Simulation summary

With DD-r²SCANH with spin-orbit coupling, we obtain for LuNa3O3 (P63/mmc, #194) a smallest vertical gap relative to the band gap Eg, both from DD-r2SCANH of 0.00 eV. Calculations on K2NiS2 (Immm) with DD-r²SCANH yield a smallest vertical gap relative to the band gap Eg, both from DD-r2SCANH of 0.45 eV. With DD-r²SCANH, we obtain for beta-NaLiSO4 (P31c) a smallest vertical gap relative to the band gap Eg, both from DD-r2SCANH of 0.00 eV. With DD-r²SCANH with spin-orbit coupling, we obtain for TaCuLi2Se4 (P-42m, #111) a smallest vertical gap relative to the band gap Eg, both from DD-r2SCANH of 0.38 eV. Calculations on LiInSe2 (lithium indium selenide) (R-3m, #166) with DD-r²SCANH with spin-orbit coupling yield a smallest vertical gap relative to the band gap Eg, both from DD-r2SCANH of 0.18 eV. With DD-r²SCANH with spin-orbit coupling, we obtain for K2BaO4 (Ibam, #72) a smallest vertical gap relative to the band gap Eg, both from DD-r2SCANH of 0.00 eV. Calculations on InI (Cmcm) with DD-r²SCANH with spin-orbit coupling yield a smallest vertical gap relative to the band gap Eg, both from DD-r2SCANH of 0.08 eV. With DD-r²SCANH with spin-orbit coupling, we obtain for YCs3F6 (R-3, #148) a smallest vertical gap relative to the band gap Eg, both from DD-r2SCANH of 0.00 eV. With DD-r²SCANH with spin-orbit coupling, we obtain for AlNaCs2F6 (Fm-3m, #225) a smallest vertical gap relative to the band gap Eg, both from DD-r2SCANH of 0.03 eV. Calculations on ZnSO4 (zinc sulphate) (P-1, #2) with DD-r²SCANH with spin-orbit coupling yield a smallest vertical gap relative to the band gap Eg, both from DD-r2SCANH of 0.00 eV. With DD-r²SCANH, we obtain for BeP2O6 (beryllium metaphosphate) (C2/m, #12) a smallest vertical gap relative to the band gap Eg, both from DD-r2SCANH of 0.00 eV. With DD-r²SCANH with spin-orbit coupling, we obtain for B5SeS4 (P-1, #2) a smallest vertical gap relative to the band gap Eg, both from DD-r2SCANH of 0.45 eV. With DD-r²SCANH with spin-orbit coupling, we obtain for Pt2PbI6 (C2/m, #12) a smallest vertical gap relative to the band gap Eg, both from DD-r2SCANH of 0.30 eV. With DD-r²SCANH with spin-orbit coupling, we obtain for Y(OH)F2·H2O (Pbcm, #57) a smallest vertical gap relative to the band gap Eg, both from DD-r2SCANH of 0.00 eV. With DD-r²SCANH with spin-orbit coupling, we obtain for CsAg3Se2 (C2/m) a smallest vertical gap relative to the band gap Eg, both from DD-r2SCANH of 0.00 eV. With DD-r²SCANH with spin-orbit coupling, we obtain for GaInS3 (Cmc21, #36) a smallest vertical gap relative to the band gap Eg, both from DD-r2SCANH of 0.14 eV.